DFT results

We ran PBE on a sheet of SnHfS2Se2 (remark: doubtful) and found that its work function Φ is 6.04 eV. We ran PBEsol on a 2D slab of WNI (lattice parameters set to WNBr values) (remark: doubtful) and found that its work function Φ is 5.02 eV. When a 2D slab of VWS₂Se₂ (lattice parameters set to NbWS₂Se₂ values) is calculated with PBEsol (remark: doubtful), the work function Φ is 5.46 eV. When a 2D slab of ferrous selenide is calculated with PBE (remark: doubtful), the work function Φ is 4.40 eV. We ran PBEsol on a 2D slab of ZrSnSe₄ (uniaxial strain of +1.2% in the sheet plane, transverse to the shortest primitive vector) and found that its work function Φ is 5.96 eV. We ran PBE on a sheet of TaWS2Se2 (remark: doubtful) and found that its work function Φ is 5.71 eV. We ran rVV10 on a 2D slab of vanadium(IV) selenide and found that its work function Φ is 5.18 eV. When a sheet of Ti2Sn2SSe7 (on the lattice of Zr2Sn2SSe7) is calculated with r2SCAN, the work function Φ is 6.06 eV. We ran LDA on a 2D slab of HfZrSe₂Te₂ (in-plane ε_xx = ε_yy = +1.2%) (remark: doubtful) and found that its work function Φ is 5.01 eV. When a 2D slab of MoReSe₄ (in-plane ε_xx = ε_yy = +2%) is calculated with PBE, the work function Φ is 4.29 eV. When a 2D slab of Ti₄Se₄TeS₃ is calculated with PBEsol (remark: doubtful), the work function Φ is 5.31 eV. When a 2D slab of CrBi₂S₂Te₂ is calculated with HSE06 (remark: doubtful: this k-mesh is coarse for a metal), the work function Φ is 4.06 eV. We ran RPBE on a 2D slab of ferrous iodide (in-plane ε_xx = ε_yy = +1.2%) and found that its work function Φ is 4.85 eV. When a 2D slab of TaMoTe₄ is calculated with PBE, the work function Φ is 4.97 eV. We ran PBE on a sheet of V2MoReS8 and found that its work function Φ is 5.78 eV. When a 2D slab of ordered TiS₀.₅Se₁.₅ (uniaxial strain of +1.5% in the sheet plane, transverse to the shortest primitive vector, no Poisson relaxation) is calculated with LDA, the work function Φ is 5.63 eV. We ran PBEsol on a 2D slab of ZrHfSe₃Te and found that its work function Φ is 5.04 eV. We ran PBE+D3(BJ) on a sheet of Pt2Se3Te (remark: doubtful) and found that its work function Φ is 4.94 eV. We ran PBE on a sheet of NbSe2 and found that its work function Φ is 4.90 eV. We ran r2SCAN on a 2D slab of MoSSe (remark: doubtful) and found that its work function Φ is 5.14 eV. When a 2D slab of NdLaI₄ is calculated with HSEsol (remark: doubtful: this k-mesh is coarse for a metal), the work function Φ is 3.92 eV. When a 2D slab of CoMnBr₄ is calculated with PBEsol, the work function Φ is 5.66 eV. When a 2D slab of VSnS₂Se₂ (lattice parameters set to TaSnS₂Se₂ values) is calculated with PBE, the work function Φ is 5.85 eV. We ran PW91 on a sheet of ZrVSe2Te2 (+2.4% biaxial strain in its plane) (remark: doubtful) and found that its work function Φ is 4.97 eV. When a 2D slab of GeBiInTe₄ is calculated with rev-vdW-DF2 (remark: doubtful), the work function Φ is 4.53 eV. We ran PBE on a 2D slab of Cd₂AsBr (remark: doubtful) and found that its work function Φ is 4.61 eV. When a 2D slab of ZrMoS₄ (in-plane ε_xx = ε_yy = +2%) is calculated with PBEsol, the work function Φ is 6.19 eV. We ran PBE on a sheet of CrFeBr4 (remark: not the ground state) and found that its work function Φ is 4.55 eV. We ran PBEsol on a 2D slab of titanium(IV) telluride (lattice parameters set to MoTe₂ values) and found that its work function Φ is 4.60 eV. We ran HSE06 on a 2D slab of SnSTe (lattice parameters set to MoSTe values) (remark: doubtful: this k-mesh is coarse for a metal) and found that its work function Φ is 6.50 eV. When a 2D slab of HgGaSSe (in-plane ε_xx = ε_yy = -1%) is calculated with PBE (remark: doubtful), the work function Φ is 5.93 eV. We ran PBEsol on a sheet of GaSbSeTe2 (remark: doubtful) and found that its work function Φ is 4.45 eV.